Computed values

Crystal; Method; Al–F internuclear separation for the new bond in the second-listed product [Å]; Second-product Mayer bond order for the newly created Al–F bond; Hirshfeld partial charge q(Al) in the second product [e]
vapor-phase conversion of RuH(O)F3 and AlH3 into RuH2(O)F2 and AlH2F by exchange of ligands; ωB97X-D3(BJ); 1.66; 1.08; 0.61